DFT results

r2SCAN ΔSCF on r2SCAN+rVV10 geometries predicts that a C atom (in C14H17Ru; bonded to 3 C and Ru; one of 2 alike) of the adsorbed product of the step Ru(EtCp)2 → C14H17Ru* + H* (Ru(EtCp)2 dissociates at a C-H bond of an ethyl's CH3) on Ir(111) surface with a 1/4 ML (2×2) oxygen overlayer in fcc hollow sites (surface coverage 0.98 nm⁻²) (remark: its lab check passed, but had no case like this; the product may have lower forms) has a binding energy of the C 1s photoemission line (zero at the Fermi level, calibrated using one measured line) of 283.98 eV.
HSE06 predicts that a threefold-coordinated Si atom with one dangling bond and three Si neighbours, near the interface between HfO₂ and Si(001) (0.7 Å into the Si from interface 2, the lower (001) face of Si against HfO2, total charge 0, reaction: Si• + H2O → Si-OH + H) (remark: one path at one site in one model; the released atom ends up bonded, not free; an end point may not be fully relaxed; more than one step, with one saddle converged; the path dips below its end; not checked against measurements) has a reverse activation energy of 0.65 eV.
ωB97X-D3(BJ) predicts that the transition state of the gas-phase reaction CoCp(CO)2 + Si(NH2)4 → Co(NH2)(CO)2 + Si(NH2)3(cyclo[CHCHCHCHCH]) (singlet path; second reactant: a molecular model of an amino group; surface modeled: silicon nitride) (remark: another of the model's groups binds in the highest saddle, which may lie too low) has a length of the developing silicon–carbon bond of 2.53 angstrom and a BO_Mayer(Si–C) of the forming bond of 0.36.
r2SCAN on r2SCAN+rVV10 geometries gives a surface O atom (bonded to 2 Hf, and to Hf of the adsorbate; 0.1 Å below the adsorbate-free surface's top heavy atom; O-Hf 2.05 to 2.15 Å, O-adsorbate Hf 2.03 Å; one of 2 alike) beside the adsorbed product of the step O-H* + O-Hf(NEtMe)3* → (O)2Hf(NEtMe)2* + HNEtMe (earlier: Hf(NEtMe)4 binds at O-H and loses NEtMe as HNEtMe) on hydroxylated monoclinic HfO2(001), with 7.6 bridging OH per nm² (coverage 0.95 per nm²) (remark: the product may have lower forms) a Bader charge on O in the ground state of -1.27 e and a net Bader charge of the core-ionized oxygen atom, core-hole charge included of -0.78 e.
PBE0-D3(BJ)//ωB97X-D3(BJ) predicts that the gas-phase reaction Hf(CH3O)(MeCp)2(CH3) + cyclo[NHSiH2NHSiH2] → Hf(cyclo[NSiH2NHSiH2])(MeCp)2(CH3) + CH3OH (second reactant: a molecular model of a silazane ring of two Si; surface modeled: silicon nitride) (remark: not checked against measurements; a structure keeps a stray imaginary mode; part of the path wasn't followed, so the barrier may be higher) has an activation enthalpy at 298 K relative to the separated reactants on the singlet surface of 37.5 kJ mol⁻¹.
r²SCAN predicts that Ge (Fd-3m) with As on 3.12% of the Ge sites (1.4×10²¹ cm⁻³) (periodic array of neutral dopants, at the undoped r2SCAN lattice, no spin-orbit coupling, conduction band edge taken at L) (remark: the same calculation in HSE06 missed its lab check; the sampled k-points may miss some valleys) has a blue shift of the absorption edge of the undoped host at the same electron concentration in jellium of 0.621 eV, an optical mass m_opt with the donors replaced by host atoms and jellium at the same free-electron count of 0.201 m_e and an unscreened ħω_p (undoped host, same electron count, jellium background) of 3.06 eV.
transition-state theory on CCSD(T)//ωB97M-V predicts that the gas-phase reaction WOBr4 + NH3 → WOBr3(NH2) + HBr (remark: not checked against measurements; the barrier from the reactants' complex may be much higher) has a base-10 logarithm of the per-molecule reaction rate in s⁻¹ at 200 °C and p(co-reactant) = 100 Pa of -4.4, a base-10 logarithm of the per-molecule reaction rate in s⁻¹ at 300 °C and p(co-reactant) = 100 Pa of -3.2 and a base-10 logarithm of the per-molecule reaction rate in s⁻¹ at 400 °C and p(co-reactant) = 100 Pa of -2.3.
RPBE//r2SCAN+rVV10 gives a full inhibitor layer of 1,3-dimethylimidazol-2-ylidene (bound by IMe → C5H7N2* + ½ H2) on bare (110) face of tungsten (lateral cell area 1.48 nm², 3.4 molecules per square nanometre) (remark: r2SCAN+rVV10 missed its lab check on layers' densities and losses; the full layer is bonded otherwise than a lone molecule) a mean reaction energy per molecule of -0.59 eV and a reaction energy for re-adsorption of the most weakly bound molecule of 0.45 eV.
HSE06-D3(BJ)//r2SCAN+rVV10 predicts that the reaction SiH2* → SiH* + H* (decomposition of an adsorbed fragment; the group's H moves to a surface Si atom that is two bonds from its site) bridging the two atoms of one dimer (Si and Si) on otherwise clean Si(001)-2×1, with one Ge atom just under the site (2.36 nm² cell) (remark: r2SCAN+rVV10 missed its lab check on barriers; the path was followed in a higher electronic state) has a barrier height of 1.18 eV and a reverse activation energy of 1.04 eV.
rev-vdW-DF2 predicts that solid Al(C7H13N2)(Me)2 (C7H13N2 has SMILES CN=C(C)C=C(C)[N-]C) (molecular crystal, space group Pmmn, 2 formula units per primitive cell) (remark: this method missed its lab check on differences between like compounds; melting and decomposition are ignored; this method overstates metal-organics' vapor pressures, on average over tenfold; this functional's sublimation energies depend on the pseudopotentials) has a log10 of the vapor pressure in Pa at 25 °C of -1.5, a log10 of the vapor pressure in Pa at 50 °C of -0.1, a log10 of the vapor pressure in Pa at 100 °C of 2.0, a log10 of the vapor pressure in Pa at 150 °C of 3.7 and a sublimation temperature at 1 Torr vapor pressure of 376 K.
CCSD(T)//ωB97X-D3(BJ) predicts that the gas-phase EI fragmentation ZrOI₂ + e⁻ → [ZrI₂]⁺ + O + 2e⁻ (remark: not checked against measurements) has a thermodynamic threshold (T = 0 K) of 14.75 eV.
r2SCAN+rVV10 gives benzaldehyde adsorbed on bare RuO2(110) (not dissociated, surface concentration 0.85E14 cm-2) (remark: the slab's magnetism is unchecked; the slab's magnetism is probably much exaggerated) a length of the shortest adsorbate-to-surface O-Ru bond of 2.13 angstrom, a largest adsorption-induced change in C-O bond length of 0.027 angstrom, a largest C-C bond length change upon adsorption of -0.025 angstrom and a largest adsorption-induced change in C-H bond length of -0.013 angstrom.
r2SCAN+rVV10 on rescaled rev-vdW-DF2 geometries predicts that the Si-terminated TaSi₂(101̄2) surface with one Si atom at 0.4 Å depth replaced by In (remark: the same calculation in rev-vdW-DF2 missed its lab check on pure metals) has a substitutional incorporation energy (In source: gaseous InH₃ minus 3/2 H₂, Si sink: crystalline Si) of -1.83 eV and an E_segr from a like site at 4.2 Å depth to this site (negative if exothermic) of -1.76 eV.
RPBE on rescaled r2SCAN geometries gives an isolated 0.78 nm thick (001) slab of WSi₂ (No. 139) (6-atomic-layer slab, both surfaces Si-terminated, unrelaxed spacing of 1.29 Å to the subsurface W layer, T = 300 K, transport along [010]) (remark: not checked against measurements) a ballistic Landauer conductance per width of 6.47 G₀/nm, an area-normalized ballistic conductance of 0.636 ×10¹⁵ S/m², a bulk-normalized ballistic conductance per area of 4.86 and a (σ/τ)/(σ/τ)_bulk at equal constant τ of 2.72.
r2SCAN-D4//ωB97X-D3(BJ) gives the gas-phase DEA reaction TiBr₄ + e⁻ → TiBr₃ + Br⁻ (remark: not checked against measurements) a thermodynamic threshold (T = 0 K) of 0.19 eV.
transition-state theory with Eckart tunneling on ωB97M-V//ωB97X-D3(BJ) predicts that the gas-phase oxidative addition IrCp(CO) + NH3 → IrH(NH2)Cp(CO) (remark: this method missed its lab check on rates; needs a change of spin, so may be far slower; overstated, as the saddle lies below the reactants; may be far slower at low pressure; strong spin-orbit coupling is left out) has a log10 of the HPL rate coefficient (cm³ molecule⁻¹ s⁻¹) on the singlet PES at 100 °C of -9.3, a log10 of the HPL rate coefficient (cm³ molecule⁻¹ s⁻¹) on the singlet PES at 200 °C of -9.8, a log10 of the HPL rate coefficient (cm³ molecule⁻¹ s⁻¹) on the singlet PES at 300 °C of -10.4 and a log10 of the HPL rate coefficient (cm³ molecule⁻¹ s⁻¹) on the singlet PES at 400 °C of -10.9.